When trigonal Hf$_{2}$S$_{4}$Se$_{2}$Sn (No. 164) is calculated with vdW-DF-cx, the mean atomic volume is 23.1 Å³/atom.
We ran hybrid DFT (HSE06) on rhombohedral Ag$_{3}$Bi$_{6}$Ni$_{2}$Pt (No. 148) (ε$_{biax}$ = +1% in the (0001) plane) and found that its mean atomic volume is 23.4 Å³/atom.
We ran DFT-PBEsol on Ti2Pt2S7Te (Cm) and found that its Debye temperature from elastic wave velocities is 260.9 K.
When tetragonal ordered Mg$_{0.4}$Zn$_{0.6}$Se (No. 119) is calculated with WC, the mean atomic volume is 23.9 Å³/atom.
When LiCuHfBr6 (R3) (+1.5% shear strain between [1-100] and [0001]) is calculated with HSE06+D3(BJ), the calculated smallest direct gap is 3.558 eV, the strain energy per atom is 0.119 meV/atom and the τ is 0.098 GPa.
When hexagonal ordered Si$_{0.5}$Ge$_{0.5}$ (No. 186) is calculated with QSGW, the calculated energy band gap is 1.26 eV. When Si0.5Ge0.5 (alloy, amorphous) is measured, the optical gap is 1.43 eV (film, hydrogenated a-Si,Ge:H, about 50 at.% Ge, magnetron sputtered, Tauc plot).
When trigonal HfMnSb$_{2}$ (No. 164) is calculated with AM05, the total magnetic moment per atom is 0.98 μB/atom.
We ran DFT-PBEsol on LaLuV2O8 (I-4m2) (on the lattice of LuInV2O8) and found that its wavenumber of the lowest-lying optical phonon at the Brillouin zone centre (negative if imaginary) is -125.6 1/cm.
When trigonal Al$_{2}$NiRh (No. 156) is calculated with SevenNet-l3i5 (machine-learned potential), the formation energy is -0.21 eV per atom.
We ran DFT (r2SCAN) on rhombohedral Hg$_{2}$Mg$_{2}$Se$_{3}$Te (No. 160) and found that its formation energy is -0.76 eV per atom.
We ran DFT (LDA) on Cs2TaNbO6 (R3m) and found that its m$_{e}$* is 1.16 m_e.
We ran DFT (r2SCAN) on face-centered cubic Au (uniaxial [001] strain of +3%, laterally clamped) and found that its electron-phonon resistivity at 300 K is 3.7 μΩ cm. In the lab, unstrained Au (Fm-3m) shows a resistivity of 2.4 μΩ cm (bulk value).
When W3MoSi8 (P4/mmm) is calculated with PET-OMAD-S (machine-learned potential) (remark: without LO-TO splitting), the highest optical phonon frequency at Γ is 424 1/cm.
We ran hybrid DFT (HSE06) on Ta3PtN (Pmmm) and found that its formation energy is -0.71 eV per atom.
We ran DFT (r2SCAN) on monoclinic Ag$_{2}$AsBiO$_{6}$ (No. 5) (uniaxial strain ε = +2.4% along [100]) and found that its longest Bi–X distance (X = first-shell neighbor) is 2.150 Å and its average transverse strain is -1.014 %.
When monoclinic LaO$_{8}$Y$_{3}$ (No. 8) is calculated with DFT-PBEsol, the hole conductivity effective mass (directional harmonic mean) is 1.403 m_e, the G$_{VRH}$ is 60.02 GPa, the isotropic Young's modulus in the Voigt–Reuss–Hill (VRH) scheme is 154.0 GPa, the maximum zone-centre vibrational frequency of the computational cell is 854.5 1/cm, the energy of mixing ΔE$_{mix}$ (reference states: LaO$_{2}$ and YO$_{2}$, both in space group Amm2) is 6.070 meV/atom and the VRH Poisson's ratio is 0.283.